Formula & Space group & System & Method & Density of states within about 0.4 eV of the Fermi level [states/eV per atom] \\
\hline
MoTiSSe$_3$ & #156 & neutral Se vacancy ($\mathrm{V_{Se}}$) (site 5 of 6), 36-site supercell & PBE+D3(BJ) & 0.355 \\